Calculated properties

tetragonal CdSe (space group P42/mnm)
functional: DFT (PBEsol)
formation energy from the elements: -0.53 eV atom⁻¹
measured: CdSe (α, P63mc): formation enthalpy = -136.6 kJ/mol (298.15 K, emf)

monoclinic TaHfMoZrC2N2 (space group C2/m)
functional: PET-MAD-S 1.6 (machine-learned potential)
formation energy from the elements: -1.10 eV atom⁻¹

tetragonal TaNb4ZrGe4 (space group P4/m)
functional: DFT (r2SCAN)
formation energy from the elements: -0.54 eV atom⁻¹

rhombohedral In2Au4Sb (space group R-3m)
functional: hybrid DFT (HSE06)
remark: doubtful: it includes the strain energy of another functional's geometry
formation energy from the elements: -0.03 eV atom⁻¹

monoclinic CrAgSrSe3 (space group P21/m)
functional: DFT (r2SCAN)
formation energy from the elements: -1.10 eV atom⁻¹

Pt2Se3S (space group P2/m)
functional: r²SCAN+D3(BJ)
formation energy from the elements: -0.45 eV atom⁻¹

triclinic Cs3FrH4O4 (space group P1)
functional: DFT (PBEsol)
formation energy from the elements: -1.34 eV atom⁻¹

tetragonal Ir3Si (space group I4/mcm)
functional: SevenNet-l3i5 (machine-learned potential)
formation energy from the elements: -0.35 eV atom⁻¹
measured: formation enthalpy = -36.7 kcal/mol (298 K)